Calculated properties

DFT-PBEsol gives Ta₃Cu₂ (No. 164) a formation energy of 0.47 eV per atom.

r²SCAN+D3(BJ) predicts that La4TeSe3S2 (Pm) has a volume of 32.9 Å³ per atom.

hybrid DFT (HSE06) gives ZnAgCuGeS₄ (No. 82) (sheared by +1.12% between the [110] and [001] axes) a lowest optical phonon at the zone centre (negative if imaginary) of 61.32 cm⁻¹.

PET-MAD-S 1.6 (machine-learned potential) gives Zn₃Cd₂MgSe₆ (No. 156) a lowest optical phonon at the zone centre (negative if imaginary) of 25.62 cm⁻¹, a mean lattice thermal conductivity at 300 K of 5.684 W/(m K), a lattice thermal conductivity across the c axis at 300 K of 6.222 W/(m K), a lattice thermal conductivity along the c axis at 300 K of 4.608 W/(m K) and a mean lattice thermal conductivity at 300 K with a single isotope of each element of 5.896 W/(m K).

DFT-PBEsol gives CuCN₂ (copper(II) carbodiimide) (No. 63) a formation energy of 0.36 eV per atom.

SCAN predicts that MgIr3 (Imm2) (at 12 GPa) has a volume of 13.3 Å³ per atom.

PET-OMAD-S (machine-learned potential) predicts that PtV₆Si (No. 200) has a volume of 13.0 Å³ per atom.

hybrid DFT (HSE06) gives AlAuTa₂ (No. 35) (at the lattice parameters of Ta₂AuZn) a density of states within about 0.2 eV of the Fermi level of 0.340 states/eV per atom and a mean Fermi velocity of 5.568 10⁵ m/s.

r²SCAN+rVV10 gives W2SeSTe2 (Pm) a formation energy of -0.38 eV per atom.

PET-OMAD-S (machine-learned potential) gives Ca₂MgNBi (No. 123) an elastic Debye temperature of 372.5 K.

DFT-PBEsol gives RuMnTiHf (No. 99) (remark: without LO-TO splitting) a highest zone-center phonon of 306 cm⁻¹.

SOGGA predicts that In₃BP₃As (No. 160) has a volume of 22.3 Å³ per atom.

hybrid DFT (HSE06) predicts that GaPSSe₃ (No. 1) (+1.5% biaxial strain in (001), no Poisson relaxation) has a calculated band gap of 2.68 eV.

DFT (r2SCAN) predicts that TiRb₂Cl₂Br₄ (No. 12) has a lattice constant a of 12.35 Å, a lattice constant b of 7.366 Å, a lattice constant c of 6.147 Å, a density of 3.633 g/cm³, a mean distance to the nearest neighbour of 2.685 Å and a β of the conventional cell of 95.10 °.

r²SCAN0 gives Mg2Si (Fm-3m) (-2% biaxial strain in the (111) plane) a calculated band gap of 1.22 eV. In the lab, unstrained Mg2Si (Fm-3m) shows a band gap of 0.79 eV.

DFT (r2SCAN) gives InAg₂Ca (No. 225) a volume of 21.5 Å³ per atom.